HSE06 on r²SCAN geometries gives bulk GaN (P63mc) in which zirconium occupies 6.25% of the gallium positions (impurity density 2.7×10²¹ cm⁻³) (periodic array of neutral dopants, at the undoped r2SCAN lattice, no spin-orbit coupling) (remark: this method missed its lab check; dopant states pin the Fermi level, so the carrier count is an estimate) a Moss–Burstein shift from rigid-band filling of the pure host to the same electron concentration of 1.850 eV, an optical mass for the same number of electrons added to the frozen bands of the undoped host of 0.515 m₀ and a ħω_p (unscreened, undoped host in the RBA, equal electron density) of 2.20 eV. DFT-r2SCAN predicts that a lithium atom occupying a tantalum lattice site in anosovite-type tantalum(V) nitride (on the 4c site with 6 N neighbours at a mean 2.08 Å) has a number of unpaired electrons in the +2 charge state of 0.0, a number of unpaired electrons in the +1 charge state of 1, a number of unpaired electrons in the -4 charge state of 0.0 and a local magnetic moment on the Li atom in charge state +1, within its PAW sphere of 0.00 μ_B. HISS predicts that Y on Hf's site next to a vacancy of O in monoclinic HfO2 (space group P21/c) (on the O site with 3 Hf neighbours at a mean 2.08 Å, net spin 0 μB at charge -1 and 1 μB at charge -2) (remark: the pair isn't bound at some charges; the host also self-traps holes; such values missed their lab check) has a spectral width of the emission at T = 0 K (h⁺ capture, initial q = -2) of 0.50 eV. DFT-HSE06 gives an oxygen atom occupying a nitrogen lattice site next to a hafnium atom occupying an aluminum lattice site in wurtzite aluminum nitride (charge +1, spin 1/2, about C1 symmetry, nucleus: Al with 3 N at 1.89 to 1.90 Å and 1 O at 2.02 Å, 2.97 Å from the atom with the most spin) (remark: the isotropic part lacks core polarization) an a_iso(²⁷Al) of 85.0 MHz and a ²⁷Al anisotropic hyperfine constant b (A∥ = a + 2b) of 14.0 MHz. r²SCAN with HSE06 band edges predicts that an iron atom occupying a gallium lattice site in Ga3AlP4 (space group P-43m) (an ordered alloy) (remark: less sure for a partly filled d or f shell; this method missed its lab check) has a (0/-) defect level above the top of the valence band of 1.06 eV and a (0/-) defect level below the bottom of the conduction band of 1.23 eV. RPBE on r²SCAN geometries predicts that an extra Zn atom in amorphous Ti42Si8N50 (relaxed from the largest voids, mean over sites) (remark: the same calculation in r2SCAN missed its lab check; a learned potential made the glass; the glass settled further at some sites; other atoms move most in some hops; some hops don't start from their lowest state; single hops understate the barrier to diffusion) has an energy barrier of the most facile single hop of 1.78 eV and an E_sol at the TS of the minimum-barrier hop (vs. bulk Zn) of 2.56 eV. PBE0-D3(BJ)//ωB97X-D3(BJ) gives the gas-phase dissociative electron attachment e⁻ + Si(OMe)3(dmae) → Si(OMe)2(dmae)⁻ (rearranged) + OCH3 (dmae: 2-dimethylaminoethoxo) (remark: not checked against measurements) a thermochemical reaction threshold ΔE(0 K) of 3.68 eV. DFT-r2SCAN predicts that the 12 Zn atoms in amorphous InZnO_x (In/Zn = 5/1) (defect-free, quenched sample 6) (remark: such values missed their lab check; a learned potential made the glass) has an all-site mean magnitude of C_Q (eQV_zz/h) for ⁶⁷Zn of 21.3 MHz and an average absolute nuclear quadrupole coupling constant (C_Q) of ⁶⁷Zn for the 10 sites with 4-fold oxygen coordination of 22.1 MHz. LAK on r²SCAN geometries gives an In atom (bonded to 5 O; 2.76 Å from the defect) at interstitial H (charge +1; as a hydroxyl; nearest metals In at 2.7 Å, In at 2.8 Å, Zn at 2.8 Å, Zn at 2.8 Å and Ga at 3.1 Å) in amorphous In-Ga-Zn oxide (In:Ga:Zn = 2:1:3) (remark: such values missed their lab check, which had only other elements; a learned potential made the glass; includes a lasting rearrangement of the glass) a C_Q (e²qQ/h) of ¹¹⁵In of -161 MHz. RPBE predicts that diplatinum silicide (Pt2Si) (space group I4/mmm) (in tension along [001], other stresses relaxed) (remark: the same calculation in r2SCAN missed its lab check; in r2SCAN an instability sets in before the peak) has an ideal tensile strength σ_ideal at the first Cauchy stress maximum of 30.1 GPa. r²SCAN+rVV10 on rescaled r²SCAN geometries gives C trapped at a vacancy of Rh in rhodium silicide (RhSi) (space group Pnma) (C next to 4 Si and 1 Rh, host Si displaced off the lattice sites) (remark: not checked against measurements) an E_b of interstitial C to the vacancy (no ZPE, E_b > 0 for attraction) of 1.80 eV and an energy released when the vacancy captures an interstitial C atom (positive if exothermic, with r²SCAN zero-point correction) of 1.80 eV. RPBE on r²SCAN geometries gives Zr substituting for Ti in amorphous Ti47N33O20 (mean over sites) (remark: not checked against measurements; a learned potential made the glass; sites were chosen for an easy hop of the host's atom) an attractive interaction energy with a neighbouring Ti vacancy (negative if repulsive) of 0.20 eV, a migration energy for exchange with a neighbouring Ti vacancy of 0.78 eV and an excess activation energy of vacancy-mediated hopping over Ti's own (hop barrier difference less vacancy binding) of -0.37 eV. HSE06+D3(BJ)//r²SCAN+rVV10 gives the Ir adatom on single-layer 1T-ZrS2 (remark: the same calculation in r2SCAN+rVV10 missed its lab check on metal adatoms) an adatom binding energy relative to the free atom (negative = bound) of -5.122 eV. binary-encounter-Bethe (BEB) theory on G0W0 levels//ωB97X-D3(BJ) predicts that gaseous ZnEt(OEt) (name: ethoxo(ethyl)zinc) (remark: not checked against measurements) has an electron impact energy at maximum σ_ion of 82 eV. r²SCAN+rVV10 on rescaled PBEsol geometries gives the solute Mo on the (111) surface of iridium (Ir) (space group Fm-3m) (unreconstructed, with the B step (close-packed, with a triangular microfacet), on the vicinal (332) surface with terraces 12.5 Å wide, one Mo per 8.1 Å of step, relative to Mo in place of a top-layer Ir atom in the terrace's middle) (remark: not checked against measurements) a relative energy of the solute on a step-edge Ir lattice site of -0.07 eV, a site energy for substitution of a top-layer Ir atom at the foot of the step of -0.35 eV, a relative energy of the step-bound adatom configuration (additional Ir atom taken at the bulk energy per atom) of 0.85 eV and a site energy as a terrace adatom (extra Ir atom referenced to the bulk) of 1.77 eV. r²SCAN+rVV10 predicts that B3-type AlN with cation-site occupancies of 16.7% In and 16.7% Y (stress-free, one quasi-random Al32In8Y8N48 cell) (remark: not checked against measurements) has an energy relative to the wurtzite-type (B4) structure of 48.6 meV per formula unit. optB88-vdW//rev-vdW-DF2 gives CO on Rh(100) (remark: the same calculation in rev-vdW-DF2 missed its lab check) an adsorption energy E_ads (negative = bound) of -2.06 eV and a formation energy relative to CH4(g), H2O(g) and H2(g) of 0.57 eV. transition-state theory on RPBE//r²SCAN+rVV10 gives the reaction O-H* + O-Ti(NMe2)3* → (O)2Ti(NMe2)2* + HNMe2 (later ligand exchange; following O-H* + Ti(NMe2)4 → O-Ti(NMe2)3* + HNMe2; the grafted Ti is bonded to one O and one OH of the surface) on hydroxylated hexagonal-phase La2O3 (0001) (OH coverage = 10.0 nm⁻²) (1.20 nm² cell) (remark: r2SCAN+rVV10 missed its lab check on barriers) a log10 of k in 1/s for the activated step at a temperature of 100 °C of 11.7, a log10 of k in 1/s for the activated step at a temperature of 200 °C of 11.9, a log10 of k in 1/s for the activated step at a temperature of 300 °C of 12.1 and a log10 of k in 1/s for the activated step at a temperature of 400 °C of 12.2. DFT-HSE06 predicts that Ga on Ge's site in rutile GeO2 (space group P42/mnm) (charge 0, spin 1/2, about Cs symmetry) has a summed spin population Σρ(Ga) of -0.01 electrons, a summed spin population Σρ(Ge) of -0.02 electrons and a summed spin population Σρ(O) of 1.03 electrons. DD-r²SCAN predicts that an oxygen vacancy defect next to a zinc atom occupying an aluminum lattice site in sapphire (alumina) (in its lowest form at each charge) (remark: not checked against measurements) has a defect relaxation volume in charge state +1 at E_F = E_VBM of 5.6 Å^3, a V_rel (q = +1, E_F = CBM) of 13.6 Å^3, a slope of defect formation energy vs. (001) biaxial tensile strain, charge state +1, Fermi level at VBM of -81 meV/%, a strain derivative of the defect formation energy for uniaxial stress along [100] (tensile strain positive), charge state +1, E_F at the VBM, minimum over defect orientations of -59 meV/% and a max. dE_f/dε over orientations (uniaxial stress ∥ [100], tensile ε > 0, q = +1, E_F = E_VBM) of 18 meV/%. HSE06 on r²SCAN+rVV10 geometries gives charge-compensated Sr-doped tetragonal Hf0.5Zr0.5O2 (P42/nmc) with Sr on 3.12% of cation sites and vacancies on 1.56% of O sites (clamped to the polar phase's (001) plane at -1% biaxial strain, in its own lowest orientation, one quasi-random Zr16Hf15SrO63 cell) (remark: not checked against measurements) a HOMO offset relative to the polar Pca2_1 film, with levels aligned at the anions of -0.02 eV and a conduction-band offset relative to the polar Pca21 film (anion-aligned) of 0.43 eV. DFT-r2SCAN predicts that a Zn atom (bonded to 4 O; to 5 O without the defect; 3.76 Å from the defect) at an O vacancy holding one H (charge -1; as H on metal; the missing O was bonded to 1 Ga and 3 Zn; nearest metals Zn at 1.3 Å, Ga at 1.7 Å, Zn at 2.0 Å, Zn at 2.1 Å and Zn at 3.2 Å) in amorphous GaZnO_x (Ga/Zn = 1/2) (remark: not checked against measurements; a learned potential made the glass; it may ionize in a larger cell; metals trap two of the electrons, and in HSE06 such forms are almost never as stable as charge +1; without the cell's charged background, about 0.2 eV higher per unit of positive charge; with the core hole its sign may differ) has a Zn 1s binding energy shift without final-state effects, relative to the Zn average in the defect-free film of -0.03 eV and an initial-state Zn 1s core-level binding energy shift relative to the same atom in the defect-free structure of -0.03 eV. DFT-r2SCAN predicts that Li substituting for Ni in amorphous Ni50Zr50 (mean over sites) (remark: not checked against measurements; a learned potential made the glass; only 2 sites gave a value) has a substitutional formation energy referenced to bulk Li and bulk Ni of 1.77 eV. r²SCAN+rVV10 gives the reaction O-H* + Zr(NEt2)4 → O-Zr(NEt2)3* + HNEt2 (first ligand exchange) on hydroxylated monoclinic ZrO2(-111) surface bearing 4.5 bridging OH per nm² (1.33 nm² cell) an ε_HOMO of the product slab relative to the vacuum level after removal of any volatile product of -4.73 eV, a position of the reacted slab's lowest empty electronic state relative to E_vac after release of any product gas of -1.76 eV and a change in outward dipole moment per cell from the pre-reaction to the post-reaction surface (any gaseous product removed) of 0.28 e Å.